First-principles data

At the HSE06-D3//r2SCAN+rVV10 level, MoO2Cl2/NiO(100), clean surface (associative (non-dissociative) adsorption at 0.73 nm⁻²) (remark: not checked against measurements; no Hubbard U) shows an Ead (negative values indicate attraction to the surface) of -1.89 eV.

According to DFT-LDA, AlN (wurtzite), Mg content 25% and Sn content 25% of cation sites (σ = 0, Al24Mg12Sn12N48 SQS (one configuration), homogeneous P reversal, wurtzite → h-BN-like → inverted wurtzite) (remark: the same calculation in r2SCAN+rVV10 missed its lab check; real films switch at far lower fields) has an intrinsic Ec from the steepest slope of the path (forward) of 22.1 MV/cm and an intrinsic coercive field for backward switching, from the steepest slope of the energy path of 21.4 MV/cm.

At the DD-PBE0 on HSE06 geometries level, Sn replacing Hf adjacent to N in an interstitial position (Sn_Hf–N_i) in monoclinic hafnium(IV) oxide (space group P21/c, no. 14) (charge +2, spin 1/2, about C1 symmetry, nucleus: Hf with 7 O at 2.02 to 2.24 Å and 1 N at 2.60 Å, 2.6 Å from the atom with the most spin) shows a N↑ − N↓ in the atom's Voronoi cell of 0.001 electrons.

According to HSE06-D3(BJ)//r2SCAN+rVV10, the etch step (*Si)(*SiF)SiF2 + F2(g) → (*Si)SiF3 + *SiF2 (F2 breaking the Si-Si chain bond; once the site has reacted with 1 F2) on fluorine-terminated silicon (110) with one Si-F bond per top-layer atom (1.25 nm² supercell) (remark: its k-points omit Γ, so the gap may be too wide) has a calculated thin-slab bandgap (before the etch step, surface states included) of 2.45 eV, a HOMO level of the slab before the etch step (E_vac = 0) of -7.44 eV, a lowest unoccupied level of the slab relative to the vacuum level before reaction of -4.99 eV and a calculated thin-slab bandgap (transition state, surface states included) of 1.62 eV.